{"compound": "vacant O site near the boundary between non-crystalline Al₂O₃ and non-crystalline In₃GaZn₂O₈", "system": "2.8 Å into the amorphous In3GaZn2O8 from interface 2, at a site bonded to 1 Ga + 1 In + 1 Zn", "method": "hybrid DFT (HSE06)", "remark": "one site in one model; one charge is only metastable; the glass itself may hold the carrier; includes a wider rearrangement of the stack; not converged with the cell's size; a lower structure may be missing; this method missed its lab check; includes rebonding", "mass-weighted displacement ΔQ between the charge states (+2/0) [amu^½ Å]": 44.2}